Within DFT-PBEsol, Na2LiSbO4 in P-6m2, #187 ((0001) in-plane biaxial strain of +0.5%) is found to have a lowest Γ-point phonon frequency excluding acoustic modes (imaginary reported as negative) of 101.3 cm⁻¹.

Within MACE-MPA-0 (machine-learned potential), Fe5Co3Pt2 intermetallic in P4/mmm, #123 is found to have a lowest Γ-point phonon frequency excluding acoustic modes (imaginary reported as negative) of 60.24 cm⁻¹.

Within DFT (LDA), ordered Cd0.5Hg0.5S in P3m1, #156 ((0001) in-plane biaxial strain of +1.5%) is found to have a lowest Γ-point phonon frequency excluding acoustic modes (imaginary reported as negative) of 31.34 cm⁻¹.

Within GFN1-xTB (tight binding), ordered Si0.5Ge0.5 in P3m1, #156 (P = 1 GPa) is found to have a lowest Γ-point phonon frequency excluding acoustic modes (imaginary reported as negative) of 54.55 cm⁻¹.

Within PET-OMat-S (machine-learned potential), A15 V3Si in Pm-3n, #223 is found to have a lowest Γ-point phonon frequency excluding acoustic modes (imaginary reported as negative) of 161.3 cm⁻¹.

SbAgSn2Bi2 in P-6m2, #187 was studied in PET-OMat-S (machine-learned potential), where its lowest Γ-point phonon frequency excluding acoustic modes (imaginary reported as negative) equals -52.01 cm⁻¹.

indium sulfide (InS) in C2/m, #12 was studied in PBE+D3(BJ), where its lowest Γ-point phonon frequency excluding acoustic modes (imaginary reported as negative) equals 54.24 cm⁻¹.

Within DFT-PBEsol, lithium indium sulfide (LiInS2) in P3m1, #156 is found to have a lowest Γ-point phonon frequency excluding acoustic modes (imaginary reported as negative) of 54.87 cm⁻¹.

LiPbN in P42/mmc (at 3 GPa) was studied in PET-MAD-S 1.6 (machine-learned potential), where its lowest Γ-point phonon frequency excluding acoustic modes (imaginary reported as negative) equals -170.6 cm⁻¹.

Ge2Ga2Te5 in P-3m1, #164 was studied in rVV10, where its lowest Γ-point phonon frequency excluding acoustic modes (imaginary reported as negative) equals -58.10 cm⁻¹.

A freestanding sheet of silver bismuth chloride (AgBiCl4) was studied in PET-OMat-S (machine-learned potential), where its lowest Γ-point phonon frequency excluding acoustic modes (imaginary reported as negative) equals 21.13 cm⁻¹.

In4AlBN6 in P3m1, #156 was studied in PET-OMat-S (machine-learned potential), where its lowest Γ-point phonon frequency excluding acoustic modes (imaginary reported as negative) equals -307.7 cm⁻¹.

SnGe2O3 in I4/mmm was studied in SevenNet-0 (machine-learned potential), where its lowest Γ-point phonon frequency excluding acoustic modes (imaginary reported as negative) equals -294.6 cm⁻¹.

TiAl intermetallic in P-6m2, #187 ((11-20) in-plane biaxial strain of -0.8%) was studied in PET-OMat-S (machine-learned potential), where its lowest Γ-point phonon frequency excluding acoustic modes (imaginary reported as negative) equals 147.3 cm⁻¹.

Within PBE+D3(BJ), LiInPCl in R3m, #160 (P = 4 GPa) is found to have a lowest Γ-point phonon frequency excluding acoustic modes (imaginary reported as negative) of 49.13 cm⁻¹.

Within DFT (LDA), sodium indium oxide (NaInO2) in R-3m, #166 is found to have a lowest Γ-point phonon frequency excluding acoustic modes (imaginary reported as negative) of -115.5 cm⁻¹.

ZrGe2SiO8 in Cmmm (+1.6% biaxial strain in the (001) plane, other dimensions held) was studied in DFT-PBEsol, where its lowest Γ-point phonon frequency excluding acoustic modes (imaginary reported as negative) equals 34.33 cm⁻¹, its average electronic part of the relative permittivity equals 4.607 and its zero-frequency electronic refractive index (directional average) equals 2.147.

K6CO in P-6m2, #187 was studied in MACE-MPA-0 (machine-learned potential), where its lowest Γ-point phonon frequency excluding acoustic modes (imaginary reported as negative) equals -154.7 cm⁻¹.

LaGe3 in Pm-3m was studied in MACE-MPA-0 (machine-learned potential), where its lowest Γ-point phonon frequency excluding acoustic modes (imaginary reported as negative) equals -66.47 cm⁻¹.

SrMgF4 in P4/nmm was studied in PET-MAD-S 1.6 (machine-learned potential), where its lowest Γ-point phonon frequency excluding acoustic modes (imaginary reported as negative) equals -128.0 cm⁻¹.

antiperovskite Sr3NBi was studied in DFT (r2SCAN), where its lowest Γ-point phonon frequency excluding acoustic modes (imaginary reported as negative) equals 71.66 cm⁻¹.

Within DFT-PBE, indium gallium antimonide (In2GaSb3) in I-4m2, #119 is found to have a lowest Γ-point phonon frequency excluding acoustic modes (imaginary reported as negative) of 38.51 cm⁻¹.

Within PET-OMat-S+D3(BJ) (machine-learned potential), InSbSe2Te in R3m (on the lattice of BiSbSe2Te) is found to have a lowest Γ-point phonon frequency excluding acoustic modes (imaginary reported as negative) of 36.70 cm⁻¹.

Within DFT-PBE, gallium sulfide (Ga2S3) in R-3c, #167 (constrained to the In2S3 lattice) is found to have a lowest Γ-point phonon frequency excluding acoustic modes (imaginary reported as negative) of -85.42 cm⁻¹.